DFT results

Calculations on tetragonal MnFe2Pt2Co intermetallic (P4/mmm) with r²SCAN yield an atomic volume of 13.5 Å^3/atom.

With HSE06+D3(BJ), we obtain for monoclinic Zr2TaS5Te (Cm) an atomic volume of 21.5 Å^3/atom.

Calculations on rhombohedral In2CO (R-3m) ((0001) plane strained biaxially by +1.6%, remaining dimensions unchanged) with vdW-DF2 yield a calculated band gap of 0.00 eV.

With r²SCAN0, we obtain for tetragonal BaCuPSe4 (I-4) (with the lattice vectors of BaCuPS4) a calculated lowest direct bandgap of 3.235 eV.

Calculations on tetragonal Sr2SnGeP4 (I-4) with HSE06 yield a calculated band gap of 1.57 eV.

With PBEsol, we obtain for orthorhombic Rb2Ag2SnSe4 (rubidium silver tin selenide) (C222) an average electron effective mass of 0.18 m_e.

Calculations on rhombohedral Sn3Te4 (tin telluride) (R-3m) (ε_biax = +1.5% in the (0001) plane) with r²SCAN+rVV10 yield a lattice parameter a of 4.260 angstrom, a lattice parameter c of 44.59 angstrom, a theoretical density of 6.159 g/cc, a mean NN distance of 2.956 angstrom, a minimum distance from Te to its nearest neighbors of 2.928 angstrom and a longest Te bond length in the first coordination shell of 2.993 angstrom.

With r²SCAN, we obtain for orthorhombic Ba3Zn2Ge2 (barium zinc germanide) (Immm) (remark: without LO-TO splitting) a highest phonon wavenumber at q = 0 (without LO–TO splitting) of 173 cm^-1.

With MACE-MPA-0 (machine-learned potential), we obtain for rhombohedral La2ZnPtO6 (lanthanum zinc platinum oxide) (R-3) a formation energy of -2.34 eV atom⁻¹.

With r²SCAN, we obtain for tetragonal TiNiGe (titanium nickel germanide) (P4/nmm) an atomic volume of 13.9 Å^3/atom.

With HSE06, we obtain for Nb2Fe3Sn2 (R3m) a calculated band gap of 1.36 eV.

With PBEsol, we obtain for cubic DyNi2Pb intermetallic (Fm-3m) a D(E) averaged from about 0.2 eV below to about 0.2 eV above E_F of 2.504 states/eV per atom, an average electron speed at the Fermi level of 1.142 10⁵ m/s, a spin polarization ratio near the Fermi energy of -72.39 % and a maximum local spin moment of 4.782 Bohr magnetons.